Calculated properties

compound & symmetry & theory & result \\
\hline
Mo$_{2}$TlO$_{5}$ (1 0 0) & No. 12 & DFT-r2SCAN & E$_{surf}$ 0.10 J/m2 \\
GaAsS₄ & I4̄ & r2SCAN+rVV10 & K$_{0}$ 26 GPa \\
GeSi & No. 166 & DFT-r2SCAN & D$_{calc}$ 3.92 g/cm3; E$_{compound}$ − E$_{competing}$ phases 9 meV atom⁻¹; atomization energy per atom 4.26 eV/atom \\
CaGe$_{2}$O$_{5}$ & No. 15 & DFT-r2SCAN & mean linear thermal expansion coefficient at 300 K within the full quasi-harmonic approximation (r2SCAN) 8.9 ppm/°C; proportion of the positive part of the thermal expansion coefficient α at 300 K cancelled by phonons with Grüneisen parameter γ < 0, from the r2SCAN functional 0.00 % \\
SnZnN$_{2}$ & No. 26 & DFT-HSE06 & calculated energy gap 1.30 eV \\
apatite-type Ba$_{5}$As$_{3}$O$_{12}$F & - & an optimally tuned hybrid with spin-orbit coupling & calculated energy gap 7.60 eV \\
Ga$_{3}$Tb & No. 194 & DFT-r2SCAN & shear modulus of elasticity 49 GPa; modulus of elasticity in tension 122 GPa \\
PdLaSb & No. 186 & DFT-r2SCAN & calculated energy gap 0.00 eV \\